monoclinic ZrO2 in P21/c, Ta on Zr's site next to a vacancy of O, charge 0, spin 1/2, on the O site with 4 Zr at a mean 2.21 Å, about C1 symmetry, nucleus: Zr with 7 O at 2.04 to 2.27 Å, 3.58 Å from the atom with the most spin / DD-PBE0 on HSE06 geometries (remark: hardly checked against measurements for such a metal; the isotropic part lacks core polarization) / axial hyperfine parameter b of ⁹¹Zr (defined by A∥ = a + 2b): 0.45 MHz